Compound  Case  Method  Remark  Quadrupole coupling C_Q of ⁶⁷Zn [MHz]  Field-gradient asymmetry η
amorphous Ga-Zn oxide (Ga:Zn = 5:1)  Zn atom (bonded to 4 O at 1.92 to 2.06 Å), defect-free, quenched sample 3  r2SCAN meta-GGA  such values missed their lab check; a learned potential made the glass  -13.1  0.66